MoO<sub>2</sub>(NH)Br*-to-MoO<sub>2</sub>(HBr)N* conversion on Mo/N-terminated beta-Mo<sub>2</sub>N(001) was studied in rev-vdW-DF2 (remark: a reactant or product has no intact minimum), where its d(N–H) at the transition state for the bond being cleaved equals 1.66 Å, its r(Br···H) of the newly forming bond in the transition structure equals 1.54 Å, its magnitude of the imaginary vibrational wavenumber at the saddle point, slab kept rigid equals 114 1/cm, its transition-state net Bader charge of the adsorbate equals -1.55 e and its zero-point energy correction to the forward activation energy equals -0.16 eV.
the rearrangement of Ti(NH)Cl<sub>3</sub>* into Ti(HCl)NCl<sub>2</sub>* on the N/Ti termination of TiN(100) was studied in rev-vdW-DF2, where its d(N–H) at the transition state for the bond being cleaved equals 2.99 Å, its r(Cl···H) of the newly forming bond in the transition structure equals 1.30 Å, its magnitude of the imaginary vibrational wavenumber at the saddle point, slab kept rigid equals 142 1/cm, its transition-state net Bader charge of the adsorbate equals -0.79 e and its zero-point energy correction to the forward activation energy equals -0.08 eV.
the reaction CNH* → CN* + H* on N-terminated ε-TaN(10-11) was studied in rev-vdW-DF2 (remark: a much lower path may exist), where its d(N–H) at the transition state for the bond being cleaved equals 1.33 Å, its magnitude of the imaginary vibrational wavenumber at the saddle point, slab kept rigid equals 796 1/cm, its transition-state net Bader charge of the adsorbate equals -0.97 e and its zero-point energy correction to the forward activation energy equals -0.16 eV.
Within rev-vdW-DF2, NH* → H* + N* on Ru(10-15) is found to have a d(N–H) at the transition state for the bond being cleaved of 1.45 Å, a magnitude of the imaginary vibrational wavenumber at the saddle point, slab kept rigid of 1200 1/cm, a transition-state net Bader charge of the adsorbate of -0.78 e and a zero-point energy correction to the forward activation energy of -0.15 eV.